Computed values

Crystal & System & Theory & Remark & Result \\
\hline
gaseous Mo(NtBu)Cl2 & name: (tert-butylimido)dichloromolybdenum & G0W0@ωB97X-D3(BJ)//ωB97X-D3(BJ) & not checked against measurements & binding energy of occupied level 19 (counted from the highest, with levels of like energy grouped) 23.0 eV; binding energy of occupied level 20 (counted from the highest, with levels of like energy grouped) 23.7 eV; binding energy of occupied level 21 (counted from the highest, with levels of like energy grouped) 24.0 eV; binding energy of occupied level 22 (counted from the highest, with levels of like energy grouped) 27.6 eV \\
MoO2I2 on the (321) surface of molybdenum precovered with 10.8 oxygen atoms per nm² & 1.11 nm² cell & RPBE//rev-vdW-DF2 & the same calculation in rev-vdW-DF2 missed its lab check on clean surfaces; the layer rearranges into a higher form than its reference, and a lower one may exist; it may split as it lands & adsorption energy (negative if bound) -1.06 eV; change in adsorption energy from the clean surface (positive if weaker) 3.75 eV \\
amorphous In-Ga-Zn-O (In:Ga:Zn = 3:1:1) & O atom (bonded to 2 In and 2 Ga; 3.09 Å from the defect) at an O vacancy holding one H (charge +1; as H on metal; the missing O was bonded to 3 In; nearest metals In at 2.0 Å, In at 2.1 Å, In at 2.3 Å, Zn at 2.8 Å and Ga at 3.3 Å) & DFT-r2SCAN & not checked against measurements; a learned potential made the glass; includes a lasting rearrangement of the glass; without the cell's charged background, about 0.2 eV higher per unit of positive charge; with the core hole its sign may differ & initial-state O 1s binding-energy shift (relative to its element's mean in the defect-free film) 0.19 eV; initial-state O 1s binding-energy shift (relative to the same atom without the defect) -0.15 eV \\
amorphous Ga-Zn oxide (Ga:Zn = 1:1) & Zn atom (bonded to 4 O; 4.00 Å from the defect) at an O vacancy (charge 0; the missing O was bonded to 2 Ga and 1 Zn; nearest metals Ga at 1.4 Å, Zn at 1.9 Å, Ga at 2.0 Å, Ga at 3.3 Å and Ga at 3.4 Å) & DFT-r2SCAN & such values missed their lab check; a learned potential made the glass & quadrupole coupling C_Q of ⁶⁷Zn -13.9 MHz; field-gradient asymmetry η 0.82 \\
nitrogen substituting for oxygen in amorphous gallium zinc oxide with Ga:Zn = 2:1 & at an O site originally bonded to Ga at 1.82 Å, Ga at 1.95 Å, Zn at 1.98 Å & DD-PBE0 & a learned potential made the glass; not checked against measurements, and a related check on crystals missed; one site in one model & transition level below conduction band (+1/-1) 1.46 eV; transition level above valence band (+1/-1) 3.04 eV \\
β-Si3N4(0001) with 6.0 NH2 and 6.0 NH per nm² & band of the Si-N stretch of NH2 bonded to Si (one mode per cell) at the reacting site after the step N-H* + SiMe3Cl → N-SiMe2Cl* + CH4, 1.5 nm² cell & r2SCAN+rVV10 & not checked against measurements; the product may have lower forms & infrared intensity (per cell, field normal to the surface) 16 km/mol \\
fcc Cu Σ9 (114)[1-10] symmetrical tilt grain boundary with F impurity & substituting on the most compressed Cu site, one solute atom per 1.08 nm² & DFT-r2SCAN & this method missed its lab check & segregation energy from a substitutional site in bulk Cu (negative if bound) -0.27 eV \\
diffusion of Ti along the Σ9 (221)[1-10] symmetric tilt grain boundary of fcc Ir & - & DFT-PBEsol & the same calculation in r2SCAN missed its lab check & activation energy including any defect formation (along [1-10]) 3.19 eV; activation energy including any defect formation (along [11-4]) 3.68 eV; activation energy in the easiest direction minus the bulk's -1.61 eV; activation energy in the easiest direction minus the bulk's, plus the segregation energy -1.82 eV \\